Relaxed structures from a DFT study of O on Si's site at the perfect screw dislocation in Si (Fd-3m)

They can include metastable forms and reference structures, such as a clean host or a free molecule. Learned potentials proposed many of the starting structures, and made any amorphous part.

The defect in the dipole's cell (OSi575), relaxed in r2SCAN:
576
Lattice="20.3435 -18.8596 1.9249 19.8426 18.8596 -1.9245 0 0 15.3992" pbc="T T T"
Si 28.891 9.813 -0.945
Si 13.275 8.974 -0.697
Si 26.658 9.07 -0.718
Si 13.276 6.617 -0.633
Si 15.495 9.78 -0.551
Si 24.407 13.007 -0.565
Si 17.761 5.878 -0.463
Si 24.439 5.924 -0.525
Si 19.969 9.039 -0.488
Si 22.191 9.843 -0.528
Si 15.484 12.14 -0.511
Si 22.183 12.201 -0.476
Si 19.981 6.682 -0.449
Si 17.707 12.934 -0.435
Si 17.793 3.523 -0.325
Si 17.684 15.289 -0.303
Si 19.899 16.102 -0.284
Si 15.739 0.366 -0.037
Si 39.042 0.375 0.028
Si 19.848 18.454 -0.033
Si 5.595 0.437 0.082
Si 28.805 0.507 0.258
Si 13.509 -2.812 0.353
Si 26.836 -2.742 0.44
Si 5.486 2.782 0.356
Si 34.523 3.465 0.404
Si 32.308 2.633 0.52
Si 11.323 -3.702 0.642
Si 7.718 3.505 0.602
Si 11.308 -6.022 0.72
Si 7.71 5.879 0.693
Si 29.11 -6.736 0.804
Si 30.018 6.662 0.861
Si 30.023 9.024 0.931
Si 9.925 6.648 1.04
Si 9.923 9.01 0.953
Si 9.056 -6.687 1.05
Si 31.257 -5.854 1.237
Si 27.772 5.984 1.191
Si 12.156 9.761 1.188
Si 12.206 2.679 1.343
Si 27.762 3.656 1.261
Si 14.406 5.851 1.34
Si 25.544 9.849 1.25
Si 25.542 12.214 1.309
Si 6.759 -2.667 1.382
Si 16.63 6.649 1.437
Si 23.324 6.705 1.41
Si 16.619 9.006 1.39
Si 23.316 9.063 1.38
Si 18.841 9.807 1.436
Si 14.36 12.927 1.4
Si 4.539 -3.489 1.507
Si 25.571 2.781 1.528
Si 14.425 3.491 1.486
Si 21.104 5.902 1.483
Si 18.83 12.163 1.482
Si 21.049 12.966 1.473
Si 33.299 -2.863 1.622
Si 10.287 -0.55 1.599
Si 18.919 2.735 1.633
Si 21.132 3.545 1.612
Si 21.019 15.32 1.613
Si 30.867 -3.537 1.785
Si 33.438 -0.512 1.812
Si 25.522 0.422 1.829
Si 16.787 -0.43 1.947
Si 23.355 -0.394 1.904
Si 35.666 0.336 1.938
Si 2.195 0.414 1.913
Si 12.407 0.354 1.876
Si 18.995 0.384 1.895
Si 6.675 -0.342 2.029
Si 19.148 -16.131 2.192
Si 21.361 -15.314 2.207
Si 21.298 -3.542 2.189
Si 16.84 -2.784 2.175
Si 23.519 -2.738 2.219
Si 21.344 -12.958 2.332
Si 19.092 -6.701 2.327
Si 21.312 -5.896 2.33
Si 14.626 -3.589 2.284
Si 28.267 -3.525 2.259
Si 35.641 2.685 2.281
Si 4.363 3.575 2.282
Si 16.882 -12.223 2.377
Si 23.562 -12.156 2.401
Si 16.877 -9.864 2.423
Si 23.563 -9.799 2.426
Si 19.099 -9.058 2.375
Si 14.634 -5.945 2.416
Si 14.659 -13.031 2.472
Si 25.779 -6.642 2.479
Si 10.155 -2.774 2.51
Si 12.415 -9.094 2.628
Si 25.781 -8.994 2.555
Si 12.418 -6.744 2.632
Si 28 -5.859 2.629
Si 8.814 2.866 2.649
Si 31.16 3.463 2.568
Si 31.156 5.837 2.713
Si 28.82 0.494 2.815
Si 8.711 0.56 2.929
Si 28.892 9.828 2.908
Si 7.933 -5.868 3.041
Si 11.059 5.849 3.034
Si 32.489 -6.75 3.096
Si 28.929 2.836 3.112
Si 7.945 -3.498 3.157
Si 11.063 3.482 3.176
Si 13.282 6.639 3.227
Si 26.664 6.711 3.167
Si 13.273 9.002 3.162
Si 26.662 9.07 3.153
Si 24.442 5.926 3.331
Si 15.499 9.786 3.299
Si 22.189 9.837 3.319
Si 15.488 12.144 3.33
Si 24.404 12.998 3.273
Si 34.686 -3.567 3.429
Si 17.755 5.871 3.385
Si 19.976 6.677 3.397
Si 19.966 9.033 3.359
Si 22.181 12.195 3.371
Si 17.709 12.941 3.416
O 31.003 -3.086 3.474
Si 3.387 -2.72 3.489
Si 15.565 2.701 3.468
Si 17.783 3.514 3.519
Si 24.464 3.57 3.452
Si 17.683 15.297 3.549
Si 36.909 -2.788 3.557
Si 22.252 2.762 3.556
Si 19.897 16.105 3.573
Si 26.786 -0.384 3.693
Si 3.24 -0.38 3.827
Si 20.114 -0.405 3.846
Si 36.873 -0.436 3.8
Si 15.609 0.358 3.821
Si 22.308 0.41 3.815
Si 39.08 0.383 3.846
Si 19.831 18.456 3.84
Si 13.384 -0.459 3.924
Si 32.584 0.341 3.886
Si 5.406 0.436 3.9
Si 22.496 -16.095 4.103
Si 17.963 -3.569 4.114
Si 24.772 -3.497 4.149
Si 20.179 -2.758 4.083
Si 27.072 -2.726 4.138
Si 18.02 -15.355 4.151
Si 17.977 -5.925 4.246
Si 13.493 -2.804 4.202
Si 5.475 2.795 4.207
Si 18.004 -12.996 4.281
Si 24.692 -12.93 4.327
Si 20.226 -12.184 4.266
Si 20.224 -9.824 4.301
Si 22.448 -9.018 4.336
Si 15.758 -6.728 4.328
Si 22.446 -6.657 4.278
Si 34.526 3.474 4.279
Si 13.541 -12.249 4.444
Si 15.759 -9.086 4.364
Si 24.673 -5.853 4.361
Si 32.277 2.699 4.44
Si 26.915 -12.144 4.494
Si 13.541 -9.892 4.507
Si 26.918 -9.786 4.498
Si 11.26 -3.526 4.456
Si 30.42 -0.015 4.45
Si 7.66 3.688 4.487
Si 29.149 -6.65 4.632
Si 11.266 -5.901 4.555
Si 7.673 6.008 4.557
Si 29.145 -9.016 4.735
Si 30.02 6.651 4.7
Si 9.928 9.042 4.796
Si 30.021 9.016 4.772
Si 9.05 -6.668 4.907
Si 9.923 6.68 4.879
Si 31.401 -5.961 4.992
Si 31.533 -3.622 4.959
Si 27.807 5.88 5.044
Si 27.821 3.503 5.149
Si 12.152 9.806 5.052
Si 25.528 9.871 5.096
Si 6.768 -2.697 5.202
Si 12.216 2.648 5.22
Si 14.407 5.837 5.19
Si 16.621 9.004 5.239
Si 23.31 9.065 5.23
Si 25.526 12.225 5.162
Si 4.545 -3.505 5.345
Si 14.434 3.473 5.341
Si 21.097 5.905 5.331
Si 16.63 6.644 5.287
Si 23.316 6.707 5.259
Si 18.845 9.806 5.285
Si 18.836 12.163 5.33
Si 14.384 12.919 5.26
Si 21.057 12.97 5.321
Si 33.686 -2.8 5.421
Si 8.691 0.532 5.449
Si 25.593 2.767 5.371
Si 18.91 2.737 5.477
Si 21.123 3.549 5.456
Si 21.031 15.326 5.462
Si 25.714 0.42 5.642
Si 6.572 -0.373 5.733
Si 16.784 -0.432 5.748
Si 23.485 -0.385 5.739
Si 18.976 0.384 5.717
Si 33.709 -0.442 5.755
Si 2.195 0.413 5.811
Si 35.863 0.376 5.799
Si 12.303 0.323 5.87
Si 19.168 -16.126 6.032
Si 21.38 -15.314 6.049
Si 21.346 -3.532 6.018
Si 16.833 -2.784 6.013
Si 23.592 -2.731 6.03
Si 14.621 -3.594 6.127
Si 35.695 2.712 6.134
Si 4.36 3.574 6.137
Si 21.359 -12.957 6.178
Si 16.884 -12.219 6.231
Si 23.578 -12.151 6.249
Si 19.103 -9.052 6.226
Si 19.099 -6.693 6.179
Si 21.322 -5.888 6.179
Si 14.655 -13.019 6.338
Si 16.879 -9.858 6.275
Si 23.575 -9.793 6.275
Si 25.804 -6.642 6.326
Si 14.634 -5.948 6.255
Si 28.055 -3.477 6.299
Si 12.408 -9.089 6.448
Si 25.803 -9.007 6.4
Si 12.41 -6.732 6.431
Si 8.823 2.756 6.354
Si 28.032 -5.849 6.5
Si 10.161 -2.883 6.503
Si 31.115 3.498 6.483
Si 31.134 5.865 6.574
Si 30.299 -2.834 6.792
Si 10.268 -0.577 6.777
Si 30.395 -0.485 6.819
Si 28.89 9.815 6.751
Si 7.914 -5.863 6.899
Si 11.041 5.853 6.871
Si 32.495 -6.688 6.987
Si 7.912 -3.498 7.037
Si 11.031 3.483 6.994
Si 26.654 6.724 6.967
Si 13.274 8.987 7
Si 26.655 9.073 6.973
Si 28.908 2.772 7.116
Si 13.275 6.626 7.065
Si 24.404 13.007 7.135
Si 17.761 5.88 7.239
Si 24.441 5.919 7.168
Si 19.967 9.041 7.214
Si 15.499 9.776 7.15
Si 22.19 9.844 7.172
Si 15.497 12.133 7.191
Si 22.179 12.203 7.228
Si 34.747 -3.591 7.346
Si 3.407 -2.723 7.333
Si 15.582 2.711 7.329
Si 24.46 3.561 7.29
Si 19.981 6.683 7.251
Si 17.716 12.933 7.268
Si 36.945 -2.782 7.441
Si 22.246 2.759 7.392
Si 17.794 3.525 7.374
Si 17.706 15.286 7.418
Si 19.913 16.102 7.429
Si 22.301 0.404 7.613
Si 32.459 0.362 7.632
Si 13.574 -0.453 7.741
Si 3.37 -0.379 7.685
Si 20.092 -0.406 7.667
Si 26.674 -0.375 7.698
Si 36.891 -0.433 7.712
Si 15.738 0.368 7.662
Si 39.075 0.389 7.726
Si 19.855 18.454 7.673
Si 5.595 0.439 7.781
Si 17.967 -3.563 7.949
Si 20.189 -2.757 7.909
Si 22.491 -16.092 7.963
Si 18.057 -15.33 7.994
Si 24.675 -3.505 8.045
Si 18.023 -12.978 8.128
Si 20.24 -12.175 8.11
Si 20.231 -9.82 8.148
Si 22.448 -6.661 8.126
Si 17.972 -5.919 8.092
Si 13.507 -2.812 8.05
Si 28.76 0.571 8.077
Si 5.487 2.784 8.055
Si 34.543 3.49 8.11
Si 24.693 -12.929 8.187
Si 15.756 -9.079 8.214
Si 22.452 -9.017 8.184
Si 15.751 -6.722 8.177
Si 24.673 -5.862 8.21
Si 26.901 -2.702 8.154
Si 32.325 2.68 8.248
Si 13.527 -12.225 8.302
Si 11.32 -3.701 8.34
Si 7.719 3.509 8.3
Si 26.908 -12.126 8.392
Si 13.527 -9.861 8.353
Si 26.912 -9.774 8.378
Si 11.306 -6.02 8.418
Si 7.711 5.884 8.391
Si 29.144 -6.658 8.504
Si 29.146 -9.025 8.595
Si 30.013 6.679 8.565
Si 30.022 9.037 8.63
Si 9.054 -6.685 8.747
Si 9.925 6.656 8.736
Si 9.922 9.021 8.651
Si 31.352 -5.875 8.865
Si 31.356 -3.494 8.923
Si 27.76 6.017 8.887
Si 12.151 9.781 8.882
Si 25.544 9.848 8.947
Si 12.206 2.679 9.039
Si 27.744 3.701 8.975
Si 14.402 5.861 9.043
Si 25.542 12.213 9.008
Si 6.754 -2.668 9.085
Si 16.628 6.651 9.139
Si 23.326 6.702 9.105
Si 16.615 9.009 9.097
Si 23.317 9.061 9.077
Si 18.838 9.808 9.141
Si 14.369 12.916 9.103
Si 4.532 -3.49 9.213
Si 33.588 -2.799 9.248
Si 25.566 2.792 9.229
Si 14.423 3.498 9.186
Si 21.106 5.9 9.18
Si 18.822 12.164 9.194
Si 21.043 12.965 9.179
Si 10.287 -0.55 9.299
Si 18.92 2.734 9.33
Si 21.133 3.542 9.307
Si 21.008 15.318 9.334
Si 25.5 0.433 9.529
Si 33.505 -0.457 9.563
Si 16.788 -0.43 9.643
Si 23.338 -0.384 9.601
Si 2.2 0.413 9.616
Si 12.408 0.354 9.574
Si 18.997 0.383 9.589
Si 35.72 0.365 9.639
Si 6.672 -0.342 9.729
Si 19.166 -16.12 9.891
Si 21.375 -15.305 9.905
Si 21.292 -3.54 9.877
Si 16.845 -2.784 9.863
Si 23.505 -2.728 9.907
Si 21.352 -12.95 10.03
Si 19.095 -6.697 10.024
Si 21.314 -5.894 10.026
Si 14.629 -3.588 9.977
Si 35.665 2.708 9.984
Si 4.363 3.571 9.982
Si 16.891 -12.212 10.077
Si 23.57 -12.147 10.1
Si 16.881 -9.855 10.122
Si 23.57 -9.79 10.126
Si 19.103 -9.053 10.072
Si 14.635 -5.942 10.113
Si 14.668 -13.011 10.176
Si 25.793 -6.627 10.186
Si 28.049 -3.491 10.219
Si 10.155 -2.774 10.209
Si 12.416 -9.087 10.327
Si 25.789 -8.983 10.259
Si 12.419 -6.738 10.329
Si 8.813 2.865 10.348
Si 31.156 3.495 10.286
Si 28.028 -5.859 10.37
Si 31.155 5.858 10.411
Si 8.709 0.559 10.627
Si 28.79 0.58 10.563
Si 28.892 9.832 10.61
Si 7.932 -5.868 10.74
Si 11.058 5.847 10.729
Si 32.493 -6.723 10.806
Si 28.906 2.885 10.813
Si 7.946 -3.498 10.857
Si 30.245 -2.772 10.905
Si 11.062 3.481 10.872
Si 13.274 6.655 10.928
Si 26.659 6.723 10.872
Si 13.256 9.026 10.874
Si 26.661 9.078 10.855
Si 24.439 5.93 11.032
Si 15.488 9.791 11.007
Si 22.19 9.834 11.018
Si 24.405 12.994 10.974
Si 17.756 5.87 11.085
Si 19.977 6.674 11.096
Si 19.967 9.031 11.06
Si 15.464 12.148 11.055
Si 22.181 12.192 11.072
Si 17.689 12.942 11.127
Si 34.691 -3.591 11.178
Si 3.38 -2.724 11.201
Si 15.566 2.702 11.166
Si 17.784 3.512 11.218
Si 24.457 3.575 11.154
Si 36.906 -2.788 11.275
Si 22.247 2.765 11.257
Si 17.631 15.296 11.289
Si 19.861 16.1 11.293
Si 26.752 -0.34 11.407
Si 3.237 -0.383 11.533
Si 20.107 -0.403 11.546
Si 36.88 -0.435 11.513
Si 15.611 0.357 11.519
Si 22.298 0.415 11.518
Si 13.386 -0.459 11.622
Si 5.404 0.431 11.603
Si 32.491 0.355 11.586
Si 39.084 0.382 11.552
Si 19.82 18.451 11.551
Si 22.497 -16.096 11.805
Si 18.038 -15.342 11.849
Si 17.956 -3.568 11.807
Si 20.167 -2.756 11.773
Si 17.977 -5.923 11.943
Si 24.637 -3.491 11.895
Si 13.498 -2.803 11.898
Si 30.375 -0.563 11.851
Si 5.471 2.789 11.908
Si 18.012 -12.986 11.981
Si 24.688 -12.935 12.028
Si 20.231 -12.18 11.965
Si 20.223 -9.822 12
Si 22.445 -9.019 12.036
Si 15.759 -6.724 12.025
Si 22.439 -6.66 11.977
Si 26.855 -2.672 11.995
Si 34.522 3.489 11.967
Si 13.543 -12.235 12.146
Si 15.761 -9.08 12.063
Si 24.66 -5.854 12.066
Si 32.302 2.68 12.11
Si 26.91 -12.153 12.194
Si 13.542 -9.883 12.205
Si 26.909 -9.799 12.2
Si 11.264 -3.525 12.154
Si 7.657 3.68 12.187
Si 11.267 -5.9 12.255
Si 7.668 5.998 12.258
Si 29.136 -9.045 12.445
Si 29.138 -6.687 12.365
Si 30.02 6.657 12.402
Si 9.925 9.013 12.5
Si 30.021 9.02 12.473
Si 9.051 -6.665 12.607
Si 9.922 6.659 12.579
Si 31.381 -6.007 12.72
Si 27.804 5.892 12.75
Si 31.366 -3.692 12.834
Si 12.131 9.815 12.78
Si 25.53 9.869 12.801
Si 6.771 -2.7 12.903
Si 12.216 2.648 12.919
Si 27.81 3.521 12.851
Si 14.405 5.838 12.886
Si 16.618 9.004 12.94
Si 23.311 9.064 12.931
Si 25.529 12.224 12.865
Si 4.549 -3.508 13.048
Si 14.434 3.474 13.037
Si 21.097 5.905 13.032
Si 16.629 6.644 12.987
Si 23.315 6.708 12.961
Si 18.843 9.805 12.984
Si 18.831 12.163 13.031
Si 14.333 12.927 12.977
Si 21.054 12.968 13.021
Si 33.556 -2.822 13.107
Si 8.691 0.529 13.149
Si 25.581 2.784 13.081
Si 18.91 2.736 13.178
Si 21.122 3.549 13.159
Si 21.029 15.325 13.161
Si 33.656 -0.463 13.414
Si 6.573 -0.375 13.435
Si 16.784 -0.433 13.449
Si 23.467 -0.377 13.448
Si 18.975 0.384 13.42
Si 25.693 0.441 13.359
Si 2.186 0.406 13.517
Si 35.819 0.356 13.49
Si 12.305 0.322 13.569
Si 19.166 -16.128 13.735
Si 21.284 -3.533 13.731
Si 16.834 -2.784 13.713
Si 21.377 -15.318 13.751
Si 14.621 -3.593 13.827
Si 23.496 -2.723 13.764
Si 35.674 2.697 13.821
Si 4.351 3.562 13.839
Si 21.354 -12.962 13.879
Si 16.886 -12.212 13.93
Si 23.572 -12.16 13.95
Si 19.101 -9.052 13.926
Si 19.093 -6.695 13.878
Si 21.311 -5.889 13.879
Si 14.664 -13.014 14.034
Si 16.88 -9.855 13.974
Si 23.563 -9.804 13.975
Si 25.783 -6.661 14.027
Si 14.635 -5.947 13.955
Si 28.016 -3.498 14.017
Si 12.409 -9.087 14.149
Si 25.789 -9.024 14.101
Si 12.411 -6.73 14.132
Si 8.823 2.753 14.055
Si 31.127 3.482 14.149
Si 28.002 -5.872 14.213
Si 10.167 -2.884 14.203
Si 31.138 5.85 14.266
Si 30.367 -0.655 14.371
Si 10.27 -0.578 14.476
Si 7.917 -5.864 14.6
Si 11.042 5.845 14.574
Si 32.441 -6.674 14.748
Si 7.917 -3.498 14.737
Si 11.031 3.477 14.696
Si 26.657 6.718 14.678
Si 30.231 -2.955 14.756
Si 28.925 2.745 14.787
Si 3.406 -2.724 15.031
Si 15.582 2.709 15.026
Si 24.455 3.569 14.999
Si 34.562 -3.585 15.094
Si 22.243 2.762 15.099
Si 36.816 -2.794 15.167
Si 32.375 0.307 15.277
Si 22.298 0.409 15.326
Si 13.574 -0.453 15.442
Si 3.37 -0.381 15.386
Si 20.089 -0.404 15.375
Si 26.677 -0.398 15.394
Si 36.847 -0.444 15.411
Si 20.167 -2.755 15.631
Si 22.482 -16.101 15.667
Si 18.04 -15.343 15.693
Si 17.952 -3.564 15.661
Si 24.622 -3.521 15.732
Si 18.014 -12.989 15.827
Si 20.231 -12.184 15.811
Si 20.222 -9.829 15.848
Si 22.432 -6.672 15.826
Si 17.969 -5.921 15.795
Si 24.682 -12.944 15.887
Si 15.754 -9.082 15.915
Si 22.442 -9.027 15.884
Si 15.749 -6.724 15.878
Si 24.65 -5.876 15.907
Si 13.527 -12.23 15.997
Si 26.895 -12.148 16.093
Si 13.526 -9.866 16.053
Si 26.893 -9.804 16.076
Si 29.127 -9.079 16.292
